DFT results

DFT-LDA predicts that tetragonal (P42/nmc) Hf0.5Zr0.5O2 with Y on 12.5% of the cation sites, Ce on 6.25% of the cation sites and compensating vacancies on 3.12% of the O sites (stress-free, one quasi-random Hf13Zr13Y4Ce2O62 cell) (remark: the tetragonal cell is distorted, and is tetragonal only on average; nearer to cubic than to tetragonal) has a minimum pseudocubic lattice parameter of 5.083 Å, an intermediate edge length of the pseudocubic cell of 5.091 Å and a length of the longest pseudocubic cell edge of 5.097 Å.
r²SCAN gives t-ZrO2:Ca (P42/nmc) with 3.12% Ca on the cation sublattice and 1.56% charge-compensating V_O on the O sublattice (coherent with the (001) plane of the polar phase at -2% biaxial strain, in its own most stable orientation, one SQS supercell (Zr31CaO63)) (remark: not checked against measurements) a minimum pseudocubic lattice parameter of 4.974 Å, an intermediate edge length of the pseudocubic cell of 5.142 Å and a length of the longest pseudocubic cell edge of 5.182 Å.